Simulation summary

formula, system, theory, remark, result
an isolated pair of neutral As and Nb atoms, "lowest electronic state found, head-on collision, by centre-of-mass energy", scalar-relativistic LDA, not checked against measurements, turning-point distance for a collision energy of 1000 eV 0.618 Å; turning-point distance for a collision energy of 3000 eV 0.4425 Å
neutral Cl atom interacting with a neutral Ni atom in vacuum, "head-on approach along the lowest potential curve found, at the stated c.m. energy", scalar-relativistic MP2, not checked against measurements, turning-point distance for a collision energy of 1 eV 1.513 Å; turning-point distance for a collision energy of 3 eV 1.453 Å; turning-point distance for a collision energy of 10 eV 1.315 Å; turning-point distance for a collision energy of 30 eV 1.123 Å; turning-point distance for a collision energy of 100 eV 0.882 Å; turning-point distance for a collision energy of 300 eV 0.686 Å